First-principles data

Q: What does GGA-PBEsol give for NpAsSe (space group P4/nmm)?
A: The magnetic moment is 1.2 Bohr magnetons per atom.

Task: estimate the GGA-PBEsol result for tetragonal WCo<sub>2</sub>Cu (space group I4/mmm).
Answer: volume per atom 12 Å3/atom

Task: estimate the BEEF-vdW result for orthorhombic Sc<sub>3</sub>Hf<sub>2</sub>TaIr<sub>6</sub> (space group Cmmm).
Answer: volume per atom 17 Å3/atom

Task: estimate the HSE06+D3 result for WMo3Se8 (space group P-6m2) (-3% biaxial strain in the (0001) plane).
Answer: cell length a 3.166 angstrom, c-axis length 26.52 angstrom, crystal density 7.960 g cm⁻³, average nearest-neighbour interatomic distance 2.490 angstrom, d<sub>min</sub>(Mo–first shell) 2.488 angstrom and longest Mo bond length in the first coordination shell 2.488 angstrom